Computed values

Crystal & Functional & Static dielectric constant \\
\hline
CdI2-type VCl2 & r2SCAN+U+rVV10 and HSE06 & 4 \\